## Cu<sub>2</sub>ZnO<sub>3</sub> [F222], pair: Cu Zn
PET-OMATPES scaled to r2SCAN+rVV10, in a cluster expansion on structures that the potential relaxed and DFT didn't results
remark: or higher
DFT-scaled temperature for complete loss of chemical long-range order from an MLIP cluster expansion (CE): 4000 K